Calculated properties

When an O atom (bonded to 2 In and 2 Zn; 3.52 Å from the defect) at interstitial H (charge +1; as a hydroxyl; nearest metals Zn at 2.4 Å, Zn at 2.5 Å, Zn at 2.6 Å, In at 2.7 Å and Zn at 2.8 Å) in amorphous indium-zinc oxide (1:3 In:Zn) is calculated with r²SCAN (remark: not checked against measurements; a learned potential made the glass; includes a lasting rearrangement of the glass; without the cell's charged background, about 0.2 eV higher per unit of positive charge; with the core hole its sign may differ), the initial-state O 1s binding-energy shift (relative to its element's mean in the defect-free film) is 0.17 eV and the initial-state O 1s binding-energy shift (relative to the same atom without the defect) is 0.26 eV. We ran r²SCAN+rVV10 on single Cu atom on freestanding 1H-WSe2 monolayer with two adjacent Se vacancies in the top Se layer (remark: this method missed its lab check) and found that its binding energy (at its deepest site, against the free atom, positive if bound) is 3.38 eV, its energy relative to the free atom (at the transition state for passing through) is -0.41 eV, its energy relative to bulk Cu (at its deepest site) is 0.76 eV, its energy relative to bulk Cu (at the transition state for passing through) is 3.73 eV, its energy relative to an adatom on the pristine sheet (at its deepest site) is -2.05 eV and its energy relative to an adatom on the pristine sheet (at the transition state for passing through) is 0.91 eV. When N on O's site in α-Al2O3 (R-3c) (charge -1, no free-carrier scattering, 1e20 defects/cm³, averaged over directions) is calculated with HSE06 (partly with r²SCAN force constants) + T-matrix and Boltzmann transport (remark: the same calculation in r2SCAN missed its lab check on dopants that give free carriers; the defect's scattering is probably a little low), the lattice thermal conductivity at 200 K is 68.8 W/(m K), the lattice thermal conductivity at 400 K is 25.0 W/(m K) and the lattice thermal conductivity at 600 K is 15.9 W/(m K). We ran DD-RSH-CAM on the C(i) defect in GeSi3 (P-4m2, No. 115) (ordered alloy) (remark: a lower state may be missing; this method missed its lab check on levels) and found that its zero phonon line (electron capture at charge +1) is 0.71 eV, its relaxation energy (electron capture at charge +1) is 0.10 eV, its mean phonon energy (electron capture at charge +1) is 55 meV, its lower bound on the Huang Rhys factor (electron capture at charge +1) is 1.8, its classical barrier to nonradiative capture (electron capture at charge +1) is 0.96 eV and its emission peak if radiative (electron capture at charge +1) is 0.61 eV. We ran LAK + defect scattering theory on off-center N_Si in rhodium silicide (RhSi) (Pnma, No. 62) (remark: not checked against measurements; only the initial slope, as a whole at.% may add far less) and found that its residual resistivity in the dilute limit (averaged over directions) is 176 μΩ cm per at.%. When O trapped at a vacancy in W (Im-3m) (vacancies in equilibrium, under 1 bar each of H2O and H2, if no compound forms) is calculated with RPBE on rescaled r²SCAN geometries (remark: not checked against measurements), the log10 of the solubility in O atoms per host atom (100 °C) is -49.3, the log10 of the solubility in O atoms per host atom (400 °C) is -27.8 and the log10 of the solubility in O atoms per host atom (800 °C) is -17.7. When the reaction Si-Si + HF → Si-F + H-Si of one molecule with one Si-Si bond in amorphous SiOₓ with x = 1.5 (modelled as Si44O66) (at one 2.42 Å bond picked for a low transition state, with the attacked Si bonded to 2 O and 2 Si, and the leaving Si to 2 O and 2 Si at angles of 101°, 105° and 125° to the bond, before the molecule comes) is calculated with r²SCAN+rVV10 (remark: the glass is a bond-switching model), the Bader charge of the attacked Si is 1.68 e and the Bader charge of the leaving Si is 1.64 e. We ran r²SCAN+rVV10 on the reaction H2O(g) → O(surface) + H2(g) on Ge(100) slab with O surface coverage of 3.1 atoms per square nanometre, built from the bare p(2×2) surface with buckled dimers (in-plane supercell area: 1.28 nm2) (remark: this method missed its lab check on metals; a rebuilt layer, which a real surface needn't reach) and found that its mean reaction energy (from zero up to this coverage) is -0.15 eV. When the gas-phase dissociation In(allyl)Me2 → In(allyl)Me + CH3 is calculated with PBE0-D3(BJ)//ωB97X-D3(BJ) (remark: not checked against measurements), the bond dissociation energy at 0 K is 2.53 eV. When As on Ga's site in ZnInGaO4 (R3m) (ordered model, charge +2, no free-carrier scattering, 1e20 defects/cm³) is calculated with HSE06 (partly with r²SCAN force constants) + T-matrix and Boltzmann transport (remark: the same calculation in r2SCAN missed its lab check on dopants that give free carriers; the defect's scattering is probably a little low; the real, disordered material conducts heat much less well), the mean phonon-defect scattering rate (0.5 THz) is 0.010 ns⁻¹, the mean phonon-defect scattering rate (1 THz) is 0.14 ns⁻¹, the mean phonon-defect scattering rate (1.5 THz) is 0.61 ns⁻¹, the mean phonon-defect scattering rate (2 THz) is 1.9 ns⁻¹, the mean phonon-defect scattering rate (3 THz) is 28 ns⁻¹ and the mean phonon-defect scattering rate (4 THz) is 36 ns⁻¹. When off-center N_Si in calcium silicide (CaSi2) (R-3m, No. 166) (Si site, Wyckoff 6c, nearest neighbor Si, dNN = 2.43 Å) is calculated with r²SCAN (remark: not checked against measurements; a host atom left its site as it relaxed), the formation energy relative to that of N's most stable site (extreme Ca-rich limit, where a native defect costs no energy) is 1.79 eV, the formation energy relative to that of N's most stable site (extreme Si-rich limit, where a native defect costs no energy) is 3.19 eV and the formation energy relative to that of N's most stable site (chemical potentials midway between their two extremes) is 2.49 eV. We ran scalar-relativistic r²SCAN on an isolated F⁰–Co⁰ atom pair (spin treatment: unrestricted, state: lowest found) and found that its expectation value of S² (1.5 Å apart) is 2.07. We ran r²SCAN+rVV10 on the reaction NH2* + aniline → NHPh* + NH3 on α-cristobalite SiO2(101) with 4.9 NH2 per nm² (1.63 nm² cell) (remark: this method missed its lab check on barriers; the slab has a lower form; the surface is metastable, as it has a lower form) and found that its activation barrier (from the adsorbed state) is 1.55 eV and its transition-state energy (relative to the separated reactants) is 0.82 eV. We ran PBEsol on off-center N_Mo in molybdenum silicide (MoSi2) (I4/mmm, No. 139) (remark: not checked against measurements) and found that its formation energy relative to that of N's most stable site (extreme Mo-rich limit, where a native defect costs no energy) is 4.64 eV, its formation energy relative to that of N's most stable site (extreme Si-rich limit, where a native defect costs no energy) is 0.00 eV and its formation energy relative to that of N's most stable site (chemical potentials midway between their two extremes) is 0.57 eV. We ran HSE06 on intralayer C interstitial in free-standing monolayer 2H-WS2 (remark: the same atoms are lower as another defect; such sites, shapes and spins missed their lab check) and found that its net spin moment (charge +2) is 0.0 μB, its distance from the C atom to its nearest neighbour, S (charge +2) is 1.59 Å, its Bader charge of the C atom (charge +2) is -1.24 e, its net spin moment (charge +1) is 1 μB, its distance from the C atom to its nearest neighbour, W (charge +1) is 1.97 Å and its Bader charge of the C atom (charge +1) is -0.75 e. We ran r²SCAN on the Ru-Al compound RuAl (Pm-3m, No. 221) (tensile loading in the [100] direction, uniaxial stress state) and found that its transverse strain (perpendicular to the load and to [010], at 15% tensile strain) is -4.0 %, its transverse strain (perpendicular to the load and to [010], at 16.4% tensile strain) is -4.4 %, its transverse strain (perpendicular to the load and to [010], at 17.5% tensile strain) is -4.7 %, its transverse strain (perpendicular to the load and to [010], at 18.1% tensile strain) is -5.0 %, its transverse strain (perpendicular to the load and to [010], at 18.8% tensile strain) is -5.2 % and its transverse strain (perpendicular to the load and to [010], at 20% tensile strain) is -5.8 %. When one N2 molecule in a-Si4O5N2 (guest in the most stable position of one cell, its centre 3.06 Å from the nearest atom of the empty glass, nearest guest–host pair N–O at 2.93 Å) is calculated with PBE0-D3(BJ) on r²SCAN+rVV10 geometries (remark: not checked against measurements; a learned potential made the glass), the solution energy (from the free gas, negative if bound) is -0.27 eV. When gaseous SiHCl2F is calculated with ωB97X-D3(BJ), the dipole moment is 1.05 D. When bond scission in a free GaCl2(OSiH3) molecule to form GaCl2 and SiH3O is calculated with B2GP-PLYP-D3(BJ)//ωB97X-D3(BJ) (remark: not checked against measurements), the bond dissociation energy at 0 K is 4.51 eV. We ran HSE06 on interstitial O near the interface of amorphous Al2O3 on amorphous InGaZnO4 (0.5 Å into the amorphous InGaZnO4 from interface 1, bonded to 1 O at charge +2, bonded to 2 Ga + 1 Zn at charge -2) (remark: one site in one model) and found that its net spin moment (charge state +1) is 1 μB, its length of the O atom's shortest bond, to O (charge state +1) is 1.291 Å, its intrinsic atomic orbital (IAO) charge of the O atom (charge state +1) is -0.25 e and its largest Hirshfeld spin of one atom, on O (charge state +1) is 0.52 μB. We ran DD-PBE0 on N on O's site in amorphous Ga2O3 (at an O site originally bonded to Ga at 1.81 Å, Ga at 1.87 Å, Ga at 1.92 Å, Fermi level at the conduction band minimum, against ½N2 and ½O2) (remark: a learned potential made the glass; not checked against measurements, and a related check on crystals missed; a single hole may be bound too weakly; one site in one model) and found that its formation energy (charge 0) is 4.91 eV. When layered hexagonal (held flat) GaN with Sc on 8.33% of the cation sites (clamped to the wurtzite phase's (0001) plane at 0% biaxial strain, one quasi-random Ga44Sc4N48 cell) is calculated with LDA (remark: the same calculation in HSE06 missed its lab check), the calculated band gap (counting any defect levels) is 2.2 eV. We ran B2GP-PLYP-D3(BJ)//ωB97X-D3(BJ) on the gas-phase dissociation OH → O + H (remark: not checked against measurements) and found that its bond dissociation energy at 0 K is 4.27 eV. We ran RPBE on Ru/Mo(110), single adatom at a close-packed step (remark: the same calculation in r2SCAN+rVV10 missed its lab check on barriers) and found that its hopping barrier on the upper terrace is 0.748 eV, its hopping barrier along the step's foot is 0.580 eV, its barrier for descending the step by a hop, from its upper edge is 1.226 eV, its Ehrlich-Schwoebel barrier by a hop (descent saddle less terrace saddle) is 0.813 eV, its barrier for descending the step by exchange, from its upper edge is 0.990 eV and its Ehrlich-Schwoebel barrier by exchange (descent saddle less terrace saddle) is 0.576 eV. When interstitial H in amorphous Ga-Zn oxide (Ga:Zn = 1:2) (charge +1, as a hydroxyl whose O is bonded to Zn at 1.89 Å, Zn at 1.98 Å, with the next O 1.99 Å from H) is calculated with r²SCAN (remark: a learned potential made the glass; this method's wavenumbers just missed their lab check), the harmonic O-H stretch wavenumber is 3548 cm-1, the O-H bond length is 0.974 Å and the Bader charge of H is 0.61 e. When an unsupported 0.2-nm-thick nanosheet with (110) faces, made of Co-Al compound CoAl (Pm-3m, No. 221) (1 monolayer) is calculated with r²SCAN on rescaled PBEsol geometries (remark: this method missed its lab check on elements' work functions), the work function is 4.35 eV. When the Fe(Ga) defect in wurtzite GaN (charge 0, spin 5/2, about C3v symmetry, nucleus: Fe with 4 N at 1.96 to 1.97 Å, part of the defect and with the most spin) is calculated with PBEsol on HSE06 geometries, the net spin on the atom (in its Voronoi cell) is 3.829 electrons. When the gas-phase dissociation V(SH)4⁻ → V(SH)3 + SH⁻ is calculated with ωB97M-V//ωB97X-D3(BJ) (remark: not checked against measurements; unsure, as CCSD(T) disagrees), the dissociation energy at 0 K is 3.32 eV. When an inhibitor layer of benzaldehyde (bound by benzaldehyde → benzaldehyde*) on a-HfO2 with an OH site density of 6.7 sites/nm² (1.19 nm² periodic slab model) is calculated with HSE06-D3(BJ)//r²SCAN+rVV10 (remark: r2SCAN+rVV10 missed its lab check on layers' densities and losses; one more molecule would fit; one patch of a glass that a learned potential made; this layer may not form), the reaction energy per added molecule (from 0 to 0.8 per nm²) is -1.44 eV and the reaction energy per added molecule (from 0.8 to 1.7 per nm²) is -0.80 eV. We ran r²SCAN on r²SCAN+rVV10 geometries on a C atom (in C9H15Pt; bonded to 2 H and C, and to Ir of the surface) of the adsorbed product of the step Pt(MeCp)Me3 → C9H15Pt* + H* (Pt(MeCp)Me3 dissociates at a C-H bond of the ring's methyl) on Ir(111)-(2×2) with 0.25 ML of O in fcc sites (at a coverage of 0.98/nm²) (remark: the product may have lower forms) and found that its Bader charge of C (ground state) is -0.10 e, its Bader charge of C (with the core hole, counting its charge) is -1.07 e and its adsorbate's gain of Bader electrons with the core hole (which overstates the charge transfer) is 0.78. When an isolated Rh⁰–Os⁰ atom pair (b = 0 trajectory on the lowest electronic state found, as a function of relative translational energy) is calculated with scalar-relativistic CCSD(T) (remark: not checked against measurements; lacks spin-orbit coupling, which matters here), the distance of closest approach (at 1 eV) is 1.787 Å, the distance of closest approach (at 3 eV) is 1.712 Å, the distance of closest approach (at 10 eV) is 1.566 Å, the distance of closest approach (at 30 eV) is 1.393 Å and the distance of closest approach (at 100 eV) is 1.171 Å. We ran HSE06 on r²SCAN geometries on a Zn atom (with a share of the trapped electrons; neighbours O at 1.92, 2.03 and 2.11 Å; nearest metal In at 2.56 Å; 1.76 Å from the defect) at an O vacancy holding one H (charge -1; as H on metal; the missing O was bonded to 2 In and 2 Zn; nearest metals Zn at 1.8 Å, In at 2.0 Å, Zn at 2.3 Å, In at 2.7 Å and In at 3.7 Å) in amorphous multicomponent oxide with In, Ga and Zn cations in a mole ratio of 5:1:6 (remark: such values missed their lab check; a learned potential made the glass; it may ionize in a larger cell; metals trap two of the electrons, and in HSE06 such forms are almost never as stable as charge +1) and found that its quadrupole coupling C_Q of ⁶⁷Zn is -19.7 MHz and its field-gradient asymmetry η is 0.69.